Computed values

1. amorphous mixed oxide of indium, gallium and zinc in the atomic proportions 2:1:2, 12 non-hydroxyl O atoms (those within 4 Å of the defect) at interstitial H (charge +1; as a hydroxyl; nearest metals Zn at 2.5 Å, In at 2.6 Å, In at 2.7 Å, Zn at 2.9 Å and In at 3.1 Å): DFT-r2SCAN (remark: not checked against measurements; a learned potential made the glass; without the cell's charged background, about 0.2 eV higher per unit of positive charge) initial-state ⟨EB(defect) − EB(no defect)⟩ for the O 1s level of the same atoms 0.03 eV
2. nucleophilic cleavage of the Si–O bond in Si(OH)2F-OH by aqueous F⁻, 3 further explicit waters, etchant at 1 mol/L, associative path: B3LYP-D4/C-PCM (remark: this method missed its lab check) Gibbs energy change at 25 °C on going from the structure at the foot of the ωB97M-V barrier to the one at its top 74.6 kJ mol⁻¹
3. cubic Y2O3 (Ia-3), Ge on Y's site, charge 0, spin 1/2, on the Y site with 6 O at a mean 2.28 Å, about C3 symmetry, nucleus: Y with 6 O at 2.24 to 2.35 Å, 3.79 Å from the atom with the most spin, mean of 3 alike: r²SCAN on HSE06 geometries (remark: this charge is never the stable one; the isotropic part lacks core polarization) A_iso(⁸⁹Y) -5.95 MHz, anisotropic ⁸⁹Y hyperfine parameter b (A∥ = a + 2b) -0.67 MHz
4. Ru (elemental ruthenium) (P63/mmc), randomly placed Ag atoms on Ru sites, 3.1 per 100 lattice sites: DFT-PBEsol density of states at the Fermi level 0.85 states/(eV atom)
5. Ti2AlN (P63/mmc), B trapped at a vacancy of Ti, B next to 4 Al and 5 Ti, one Al atom moved from its own site to a site of Ti, including the vacancy's formation, B taken from α-rhombohedral B, removed Ti referred to the pure element: DFT-r2SCAN (remark: not checked against measurements) energy of solution ΔE_sol (ZPE not included) 4.21 eV
6. MoO2Cl2 adsorbed on fluorinated bixbyite In2O3(111) with 10.1 F per nm², coverage 0.56 per nm², intact: r²SCAN+rVV10 (remark: one of several forms of this termination; at best metastable, as a reacted form is lower in r2SCAN+rVV10) slab deformation energy 1.00 eV, molecular deformation energy on adsorption 1.71 eV, interaction energy of adsorbate and substrate frozen in their adsorbed geometries -4.39 eV, Ec^nl contribution to E_ads -0.51 eV, change in zero-point energy upon adsorption 0.04 eV, largest harmonic wavenumber of the adsorbed species 1024 cm-1
7. gas-phase reaction IrI3 → IrI2 + I: a collision-limit estimate on CCSD(T)//PBE0-D3(BJ) (remark: not checked against measurements; a ground state's spin is unsure; spin-orbit coupling is treated only roughly; the program warned about an electronic state) common logarithm of an upper bound on the high-pressure-limit rate constant in s⁻¹ at 200 °C -3.0, common logarithm of an upper bound on the high-pressure-limit rate constant in s⁻¹ at 300 °C 0.1, common logarithm of an upper bound on the high-pressure-limit rate constant in s⁻¹ at 400 °C 2.4
8. bare β-Si3N4(0001), Cl atom (bonded to N of the surface) of reacted ClF3 (split into Cl (on N) and 3 × F (on Si)), coverage 0.67 per nm²: HSE06 ΔSCF on r²SCAN+rVV10 geometries (remark: not checked against measurements; the surface is metastable, as it has a lower form; other products may be lower; less sure, as electrons probably drifted into a level that the hole pulls down) ΔBE(Cl 2p3/2) vs. gas-phase ClF3 (reference Cl bonded to 3 F) -6.75 eV